Rh (space group Fm-3m, #225), (111) cleavage through a layer of substitutional Pt on Rh sites, platinum sheet concentration 4.0/nm², equivalent to 1 in every 4 primitive planar cells, neutral supercell, split at an interlayer distance of 2.19 Å
functional: RPBE on rescaled r2SCAN geometries
remark: not checked against measurements; may be of another magnetic state
change in work of separation per Pt solute atom vs. the undoped crystal, without surface relaxation: -0.34 eV
peak cohesive stress in unrelaxed cleavage, approximated by the stress at r2SCAN's peak-stress opening: 28.7 GPa
relative shift of the maximum traction from the pure-crystal value, estimated at the opening of maximum traction in r2SCAN: -3.7 %